Simulation summary

an O vacancy near the interface of amorphous La2O3 on amorphous HfO2, 1.2 Å into the amorphous HfO2 from interface 2, at a site bonded to 3 Hf + 1 La / DFT-r2SCAN (remark: one site in one model; the glass itself may hold the carrier; a lower structure may be missing; the same calculation in HSE06 missed its lab check) / transition level above valence band of amorphous La2O3 (+2/0) 3.29 eV
an O vacancy with added H near the interface of amorphous La2O3 on amorphous SiO2, 0.5 Å into the amorphous La2O3 from interface 1 / HISS (remark: one site in one model; a metastable level in HSE06; the passivant doesn't stay bonded at the defect; a nearby site is lower; a lower state of another sort isn't counted; includes a wider rearrangement of the stack; an unsure charge correction; the same calculation in HSE06 missed its lab check) / transition level above valence band of amorphous La2O3 (+3/+2) 2.12 eV